Formula	Space group	System	Theory	Theoretical band gap [eV]
HfSeTe	P3m1, No. 156	-	HSE12s	0.28
AsIPb2	R3m, No. 160	lattice fixed to that of Ca2AsI	HSE06	0.00
HfPdAgSi2	I-4m2	on the lattice of HfPdCuSi2	HSE06	0.00
InIrY2	P4/mmm, No. 123	-	r2SCAN+rVV10+SOC	0.00